Calculated properties

SrLaNS [R3m, No. 160]
functional: PBEsol
incompressibility: 83 GPa

coesite (SiO$_{2}$), (010) plane strained biaxially by +1%
functional: r²SCAN
strain energy: 1.784 meV per atom
avg. in-plane stress (+ = tension): 2.486 GPa

Ga$_{2}$S$_{2}$Te [Cc, No. 9], uniaxially strained by -1.5% along [100]
functional: HSE06
calculated bandgap: 2.67 eV

Ti$_{3}$Ag$_{4}$ [I4/mmm, No. 139]
functional: HISS
D(E) averaged from about 0.2 eV below to about 0.2 eV above E$_{F}$: 0.356 states/eV per atom
DOS spin polarization near E$_{F}$: 5.26 %
highest spin moment of any atom: 1.026 Bohr magnetons

Al2TeSSe [Cc]
functional: WC
electron effective mass: 0.36 m₀

SrCa4O5 [C2/m], +1.6% biaxial strain in the (001) plane, other dimensions held
functional: r²SCAN
remark: doubtful: two programs disagree under PBEsol
strain energy: 5.984 meV per atom

SnCd$_{3}$SeTe$_{3}$ [R3m, No. 160]
functional: PBEsol
lowest Γ-point phonon frequency excluding acoustic modes (imaginary reported as negative): 26.16 1/cm

Cs$_{2}$CdSnBr$_{6}$ [Fm$\bar{3}$m, No. 225]
functional: WC
E$_{form}$: -1.47 eV/atom

PdAu$_{2}$Zn [P4mm, No. 99]
functional: r²SCAN
V/N: 15.8 Å³ per atom

MgCd$_{2}$HgS$_{4}$ [I$\bar{4}$2m, No. 121], (001) plane strained biaxially by +1%
functional: B3LYP+SOC
calculated bandgap: 2.38 eV

In2AlGaSe4 [P1]
functional: r²SCAN
harmonic average of the effective mass of holes over crystal directions: 0.508 m₀
Γ-point frequency of the computational cell's topmost phonon branch: 376.4 1/cm
formation energy referenced to the Cc phases of InAlSe$_{2}$ and InGaSe$_{2}$: 2.065 meV per atom

CaNi$_{2}$InZn$_{2}$ [P$\bar{3}$m1, No. 164]
functional: PBEsol
V/N: 17.0 Å³ per atom